Simulation summary

crystal  symmetry  theory  result
ScZr5C6  C2/m  r²SCAN  CIELAB lightness 72; CIELAB red-green coordinate a* 1; colour coordinate b* 8; chroma C* 8
LaAuIn2  I4/mmm  r²SCAN  average partial charge on lanthanum by Bader partitioning 1.43 e; average partial charge on gold by Bader partitioning -1.01 e; average partial charge on indium by Bader partitioning -0.21 e
MoBaON$_2$  C222$_1$  r²SCAN shifted to the HSE06 gap  real part of the refractive index for E ∥ a at 589 nm 2.93; n (E ∥ b, λ = 589 nm) 3.63; refractive index along the c axis at 589 nm 3.10
Mn$_2$BiSe$_4$  Cmcm  r²SCAN  magnetization 0.66 T; Fermi-level spin polarization 100 %
Sn$_2$PtSc$_8$  C2/m  r²SCAN  magnetization M 0.00 Bohr magnetons per atom
MoOAsF$_9$  P2$_1$/c  r²SCAN+rVV10  volume 13.3 A^3/atom
SnKP  P6$_3$mc  r²SCAN+rVV10 shifted to the HSE06 gap  calculated energy difference ΔE (absorption onset minus band gap) 0.41 eV; direct absorption edge (α = 10 μm⁻¹) 2.50 eV; α$_{dir}$(589 nm) 1.5 per μm; maximum theoretical PV efficiency for a 0.5-micrometer-thick absorber (direct absorption only) 21.8 %
Pd$_2$Ni$_2$Ti$_2$ZrAs$_4$  Pm  r²SCAN  average atomic basin volume of zirconium from Bader analysis 13.4 Å3; average atomic basin volume of titanium from Bader analysis 10.6 Å3; average atomic basin volume of nickel from Bader analysis 12.9 Å3; average atomic basin volume of palladium from Bader analysis 17.8 Å3; average atomic basin volume of arsenic from Bader analysis 20.5 Å3